Computed values

BaCaO8Pt3 (space group R3m, No. 160) | LDA | length of lattice vector a: 6.324 Å | unit-cell edge length c: 15.70 Å | ρ: 8.159 g/cm3 | average nearest-neighbor distance ⟨dNN⟩: 2.069 Å